Calculated properties

Pd2CuAuBe [P4/nmm]
functional: DFT-r2SCAN
incompressibility: 172 GPa

ScMnBe4 [No. 216], NSP calculation
functional: DFT-r2SCAN
incompressibility: 134 GPa

LuSbO4 [C2/c]
functional: DFT-r2SCAN
incompressibility: 167 GPa

B2O3 [P21/m]
functional: r2SCAN+rVV10
incompressibility: 38 GPa
expt.: B2O3 (amorphous): bulk modulus 12.1 GPa (293 K)

cubic ZrPt3
functional: DFT-PBE
incompressibility: 223 GPa

Ba2Pt9Ag2Zn6 [No. 166]
functional: DFT-r2SCAN
incompressibility: 135 GPa

PbB2O3F2 [No. 4]
functional: r2SCAN+rVV10
incompressibility: 102 GPa

Rb2NaAu3Bi2 [No. 160]
functional: r2SCAN+rVV10
incompressibility: 24 GPa

GdIr2 [No. 194]
functional: DFT-r2SCAN
incompressibility: 210 GPa

Rb2LiAlF6 [No. 225]
functional: DFT-r2SCAN
incompressibility: 51 GPa

lithium hydride [No. 136]
functional: DFT-PBE
incompressibility: 26 GPa
expt.: LiH (Fm-3m): bulk modulus 34.8 GPa (polycrystal, 298 K, isothermal, 7Li isotope, Born-Mayer fit, static compression)

KCd4Bi3 [No. 123]
functional: DFT-r2SCAN
incompressibility: 24 GPa

Rh3PS4 [No. 9]
functional: DFT-r2SCAN
incompressibility: 154 GPa

neptunium diboride [No. 191]
functional: DFT-r2SCAN
incompressibility: 160 GPa

Ba5Nb2O9(O2) [No. 5]
functional: DFT-r2SCAN
incompressibility: 74 GPa

YbAuAs [P-62m]
functional: DFT-r2SCAN
incompressibility: 84 GPa